r2SCAN gives nickel monosilicide (space group Pnma) (MnP-type cell with c > a > b, balanced biaxial tensile strain in (100), normal direction unconstrained) a shortest interatomic distance d(Ni–Si) at the highest stress for pairs that were neighbours before straining of 2.32 Å and a d$_{max}$(Ni–Si) at peak stress over pairs that are neighbors at zero strain of 2.42 Å.